Computed values

r2SCAN+D3(BJ) gives AgBrCl (P21/m) (+1% uniaxial strain along [010]) a distance from chlorine to the furthest atom in its first coordination sphere of 2.485 Å and a mean lateral strain ε$_{lat}$ of -0.382 %.
hybrid DFT (HSE06) predicts that K$_3$CsCl$_4$ (Cmmm, No. 65) (+4.5% isotropic strain within the (010) plane) has a distance from chlorine to the furthest atom in its first coordination sphere of 3.519 Å and a relative change in the (010) interplanar spacing of -1.463 %.